Computed values

B2GP-PLYP-D3(BJ)//ωB97X-D3(BJ) run on the gas-phase dissociation RhCp(NCMe) → RhCp + MeCN, NCMe: acetonitrile (remark: not checked against measurements) finished: bond dissociation energy at 0 K = 1.92 eV
r2SCAN-D4//ωB97X-D3(BJ) run on gas-phase dissociation Zr(NHtBu)(OMe)3 → Zr(NHtBu)(OMe)2 + OCH3 (remark: not checked against measurements) finished: bond dissociation energy at 0 K = 4.60 eV
CCSD(T)//ωB97X-D3(BJ) run on removal of CO from gaseous ZrF₄(CO) to leave ZrF₄ (remark: not checked against measurements) finished: bond dissociation energy at 0 K = 0.28 eV
ωB97M-V//ωB97X-D3(BJ) run on loss of the acac ligand from gas-phase Pt(OH)(acac) to give Pt(OH), acac: acetylacetonato (remark: not checked against measurements) finished: bond dissociation energy at 0 K = 3.42 eV
ωB97M-V//ωB97X-D3(BJ) run on the gas-phase dissociation LaCl3(CO) → LaCl2(CO) + Cl (remark: not checked against measurements) finished: bond dissociation energy at 0 K = 4.99 eV
ωB97M-V//ωB97X-D3(BJ) run on gas-phase dissociation YCp2(SiH3) → YCp(SiH3) + Cp (remark: not checked against measurements) finished: bond dissociation energy at 0 K = 4.82 eV
B2GP-PLYP-D3(BJ)//ωB97X-D3(BJ) run on the gas-phase dissociation Mg(OH)(Me-amd) → Mg(Me-amd) + OH, Me-amd: N,N'-dimethylacetamidinato (remark: not checked against measurements) finished: bond dissociation energy at 0 K = 4.89 eV
r2SCAN-D4//ωB97X-D3(BJ) run on the gas-phase dissociation Mg(NHMe)(NEtMe) → Mg(NHMe) + NEtMe (remark: not checked against measurements) finished: bond dissociation energy at 0 K = 2.66 eV
r2SCAN-D4//ωB97X-D3(BJ) run on gas-phase dissociation SeMe(NHtBu) → Se(NHtBu) + CH3 (remark: not checked against measurements) finished: bond dissociation energy at 0 K = 2.04 eV
PBE0-D3(BJ)//ωB97X-D3(BJ) run on gas-phase dissociation PMe2(tBu) → PMe2 + tBu (remark: not checked against measurements) finished: bond dissociation energy at 0 K = 2.60 eV
ωB97M-V//ωB97X-D3(BJ) run on gas-phase dissociation WCl4(OiPr)2 → WCl4(OiPr) + OiPr (remark: not checked against measurements) finished: bond dissociation energy at 0 K = 2.80 eV
ωB97M-V//ωB97X-D3(BJ) run on gas-phase dissociation Cu(Me-amd)2 → Cu(Me-amd) + Me-amd, Me-amd: N,N'-dimethylacetamidinato (remark: not checked against measurements) finished: bond dissociation energy at 0 K = 2.79 eV
CCSD(T)//ωB97X-D3(BJ) run on isolated AlCl₃(thf) complex splitting into AlCl₃ and THF, thf: tetrahydrofuran (remark: not checked against measurements) finished: bond dissociation energy at 0 K = 1.62 eV
CCSD(T)//ωB97X-D3(BJ) run on removal of CO from gaseous Fe(CO)₂(NO) to leave Fe(CO)(NO) (remark: not checked against measurements; some of this molecule's thresholds have a large triples correction) finished: bond dissociation energy at 0 K = 1.37 eV
CCSD(T)//ωB97X-D3(BJ) run on gas-phase dissociation RhCp(PH3) → RhCp + PH3 (remark: not checked against measurements; a ground state's spin is unsure) finished: bond dissociation energy at 0 K = 1.64 eV
ωB97M-V//ωB97X-D3(BJ) run on the gas-phase dissociation Co(vtms)(CO)(NO) → Co(vtms)(CO) + NO, vtms: vinyltrimethylsilane (remark: not checked against measurements; spin-contaminated) finished: bond dissociation energy at 0 K = 1.72 eV
CCSD(T)//ωB97X-D3(BJ) run on gas-phase dissociation GaMe2(OAc) → GaMe2 + OAc (remark: not checked against measurements) finished: bond dissociation energy at 0 K = 5.17 eV
CCSD(T)//ωB97X-D3(BJ) run on gas-phase dissociation SiEt(NMe2)2 → SiEt(NMe2) + NMe2 (remark: not checked against measurements) finished: bond dissociation energy at 0 K = 2.26 eV
CCSD(T)//ωB97X-D3(BJ) run on gas-phase dissociation SnCl2(NMe3) → SnCl(NMe3) + Cl (remark: not checked against measurements) finished: bond dissociation energy at 0 K = 4.16 eV
ωB97M-V//ωB97X-D3(BJ) run on gas-phase dissociation MnCp(CO)2(NCMe) → MnCp(CO)(NCMe) + CO, NCMe: acetonitrile (remark: not checked against measurements; the double hybrid and the other functionals disagree; a ground state's spin is unsure) finished: bond dissociation energy at 0 K = 1.43 eV
ωB97M-V//ωB97X-D3(BJ) run on gas-phase dissociation MnCp(CO)2(NH3) → MnCp(CO)2 + NH3 (remark: not checked against measurements; the double hybrid and the other functionals disagree; a ground state's spin is unsure) finished: bond dissociation energy at 0 K = 0.99 eV
CCSD(T)//ωB97X-D3(BJ) run on unimolecular decomposition of OsOCl₄(g) to OsCl₄(g) and O(g) (remark: not checked against measurements; some of this molecule's thresholds have a large triples correction; a ground state's spin is unsure) finished: bond dissociation energy at 0 K = 4.80 eV
CCSD(T)//ωB97X-D3(BJ) run on the gas-phase dissociation HfCl2(OMe)2 → HfCl2(OMe) + OCH3 (remark: not checked against measurements) finished: bond dissociation energy at 0 K = 5.34 eV
PBE0-D3(BJ)//ωB97X-D3(BJ) run on unimolecular decomposition of WF₅(NiPr₂)(g) to WF₄(NiPr₂)(g) and F(g) (remark: not checked against measurements) finished: bond dissociation energy at 0 K = 4.34 eV
PBE0-D3(BJ)//ωB97X-D3(BJ) run on the gas-phase dissociation SeMe(OSiMe3) → SeMe + OSiMe3 (remark: not checked against measurements) finished: bond dissociation energy at 0 K = 2.69 eV
r2SCAN-D4//ωB97X-D3(BJ) run on the gas-phase dissociation MoO2Cl2(thf) → MoO2Cl(thf) + Cl, thf: tetrahydrofuran (remark: not checked against measurements) finished: bond dissociation energy at 0 K = 3.62 eV
PBE0-D3(BJ)//ωB97X-D3(BJ) run on removal of NiPr₂ from gaseous TaCl₄(NiPr₂) to leave TaCl₄ (remark: not checked against measurements) finished: bond dissociation energy at 0 K = 3.22 eV
ωB97M-V//ωB97X-D3(BJ) run on gas-phase dissociation ScPhCl2 → ScCl2 + Ph (remark: not checked against measurements; unsure, as CCSD(T) disagrees) finished: bond dissociation energy at 0 K = 3.43 eV
B2GP-PLYP-D3(BJ)//ωB97X-D3(BJ) run on gas-phase CuF(hfac) → CuF + hfac, hfac: hexafluoroacetylacetonato (remark: not checked against measurements) finished: bond dissociation energy at 0 K = 2.91 eV
r2SCAN-D4//ωB97X-D3(BJ) run on gas-phase dissociation LaH(iPr)2 → LaH(iPr) + iPr (remark: not checked against measurements) finished: bond dissociation energy at 0 K = 2.30 eV
B2GP-PLYP-D3(BJ)//ωB97X-D3(BJ) run on the gas-phase dissociation AsMe2(OiPr) → AsMe2 + OiPr (remark: not checked against measurements) finished: bond dissociation energy at 0 K = 3.17 eV
CCSD(T)//ωB97X-D3(BJ) run on gas-phase dissociation PdCp(allyl) → Pd(allyl) + Cp (remark: not checked against measurements) finished: bond dissociation energy at 0 K = 3.53 eV